Computed values

Hf2Zr3Ti3Si8 (Pmm2) was studied in optB88-vdW, where its density of states within about 0.4 eV of the Fermi level equals 0.509 states/eV per atom.
TaWS2Se2 (P3m1) (under biaxial strain of +1.5% in the (0001) plane, other dimensions fixed) was studied in DFT-LDA, where its density of states within about 0.4 eV of the Fermi level equals 0.348 states/eV per atom.